Calculations on Cd substituting for Ga (3-fold site) in Ga2CS [Cm] (under +3.6% of biaxial strain in the (10-10) plane (on the ordered crystal's own axes), 1 in 16) with PBE+D4 (remark: doubtful) yield a M_tot per cell of 0.000 Bohr magnetons and a maximum local spin moment of 0.000 Bohr magnetons.

With LDA, we obtain for Zn_La⁰ in ZnLa2TiO6 [R-3, rhombohedral] (30-site supercell) (remark: doubtful) a M_tot per cell of 0.000 Bohr magnetons and a maximum local spin moment of 0.000 Bohr magnetons.